We ran optB88-vdW on S2 Se1 Te1 Ti2 (space group No. 156) and found that its density of electronic states g(E) within roughly 0.2 eV on either side of the Fermi level is 0.430 states/eV per atom, its modulus of rigidity (Hill average) is 23.29 GPa, its VRH-averaged elastic modulus E is 57.95 GPa, its C11 is 113.1 GPa, its C12 is 28.59 GPa and its C13 is 13.26 GPa.
We ran DFT-HSE06 on Ge1 Mo2 (space group No. 139) and found that its density of electronic states g(E) within roughly 0.2 eV on either side of the Fermi level is 0.469 states/eV per atom and its average vF is 5.728 10⁵ m/s.
We ran vdW-DF-cx on Pt1 Se1 Te1 (space group No. 164) (-0.75% strain applied along the [1-100] axis) and found that its density of electronic states g(E) within roughly 0.2 eV on either side of the Fermi level is 0.407 states/eV per atom.
When Pt3 Rh1 (space group No. 123) is calculated with SCAN+rVV10, the density of electronic states g(E) within roughly 0.2 eV on either side of the Fermi level is 1.676 states/eV per atom.
We ran DFT (LDA) on Mo1 Nb1 Si6 W1 (space group No. 42) and found that its density of electronic states g(E) within roughly 0.2 eV on either side of the Fermi level is 0.289 states/eV per atom.
When Cd1 Cu1 Zr1 (space group No. 187) is calculated with DFT-HSE06, the density of electronic states g(E) within roughly 0.2 eV on either side of the Fermi level is 0.475 states/eV per atom and the average vF is 4.707 10⁵ m/s.
We ran optB88-vdW on Ga2 La3 (space group No. 139) and found that its density of electronic states g(E) within roughly 0.2 eV on either side of the Fermi level is 1.061 states/eV per atom.
When N2 Ti1 W1 (space group No. 141) is calculated with HSEsol, the density of electronic states g(E) within roughly 0.2 eV on either side of the Fermi level is 0.430 states/eV per atom.
When Ga2 Y1 Zn2 (space group No. 139) is calculated with AM05, the density of electronic states g(E) within roughly 0.2 eV on either side of the Fermi level is 0.246 states/eV per atom.
When PdAl2Se4 (space group P-42m) is calculated with LAK, the density of electronic states g(E) within roughly 0.2 eV on either side of the Fermi level is 0.676 states/eV per atom.
When Be1 Pb1 Sn1 Te3 (space group No. 44) is calculated with MVS, the density of electronic states g(E) within roughly 0.2 eV on either side of the Fermi level is 0.107 states/eV per atom.
We ran DFT (LDA) on Ta5 W1 (space group No. 12) and found that its density of electronic states g(E) within roughly 0.2 eV on either side of the Fermi level is 1.071 states/eV per atom.
We ran LDA+SOC on Al2 Mn1 Pb1 (space group No. 139) (lattice fixed to that of MnGaAl2) and found that its density of electronic states g(E) within roughly 0.2 eV on either side of the Fermi level is 0.833 states/eV per atom, its maximum local spin moment is 1.675 μB and its magnitude of the largest atomic orbital magnetic moment is 0.008 μB.
We ran DFT-PBEsol on Au1 Ti3 (space group No. 123) (lattice fixed to that of Ti3Cu) and found that its density of electronic states g(E) within roughly 0.2 eV on either side of the Fermi level is 0.868 states/eV per atom and its average vF is 2.248 10⁵ m/s.
We ran PBEsol+U on Ce1 Ir1 (space group No. 194) and found that its density of electronic states g(E) within roughly 0.2 eV on either side of the Fermi level is 2.143 states/eV per atom and its average vF is 1.396 10⁵ m/s.
When Mo1 Pt2 (space group No. 71) (-1.6% isotropic strain within the (100) plane) is calculated with OFR2, the density of electronic states g(E) within roughly 0.2 eV on either side of the Fermi level is 0.611 states/eV per atom, the average vF is 5.259 10⁵ m/s, the strain energy Es is 14.00 meV atom⁻¹ and the average in-plane normal stress (+ tensile, − compressive) is -9.355 GPa.
We ran BLYP on Cu6 N1 Si2 (space group No. 225) (remark: doubtful) and found that its density of electronic states g(E) within roughly 0.2 eV on either side of the Fermi level is 0.390 states/eV per atom.
We ran SCAN on Ge2 Nb2 Ti1 Y1 (space group No. 99) (lattice fixed to that of YScNb2Ge2) and found that its density of electronic states g(E) within roughly 0.2 eV on either side of the Fermi level is 0.839 states/eV per atom.
We ran BEEF-vdW on Ag5 Ca1 Ga1 (space group No. 119) and found that its density of electronic states g(E) within roughly 0.2 eV on either side of the Fermi level is 0.364 states/eV per atom.
We ran rMS-RPBEl on Ba2Cd6BiSb (space group Amm2) (on the lattice of Ba2In6BiSb) and found that its density of electronic states g(E) within roughly 0.2 eV on either side of the Fermi level is 0.253 states/eV per atom.
When Ag1 Au1 Sn2 (space group No. 123) is calculated with DFT-HSE06, the density of electronic states g(E) within roughly 0.2 eV on either side of the Fermi level is 0.347 states/eV per atom, the C11 is 79.53 GPa, the C12 is 62.18 GPa, the C13 is 59.66 GPa, the C33 is 89.29 GPa and the C44 is -1.52 GPa.
We ran MS1 on Nb1 O6 Sr2 Ti1 (space group No. 87) (lattice fixed to that of Sr2AlNbO6) and found that its density of electronic states g(E) within roughly 0.2 eV on either side of the Fermi level is 0.203 states/eV per atom.
We ran DFT (LDA) on Cu1 Mg2 Sc2 (space group No. 139) (-1% strain applied along the [100] axis) and found that its density of electronic states g(E) within roughly 0.2 eV on either side of the Fermi level is 0.956 states/eV per atom.
When Co1 Cu1 Sn4 (space group No. 123) is calculated with DFT-r2SCAN, the density of electronic states g(E) within roughly 0.2 eV on either side of the Fermi level is 0.416 states/eV per atom, the intraband plasma frequency ωp (isotropic average) is 4.789 eV, the intraband plasma energy for polarisation parallel to the basal plane is 4.614 eV, the bare c-axis plasma frequency ωp,c is 5.122 eV, the ρ0λ averaged over transport directions is 15.88 10⁻¹⁶ Ω m² and the resistivity–mean free path product in the basal plane is 17.45 10⁻¹⁶ Ω m².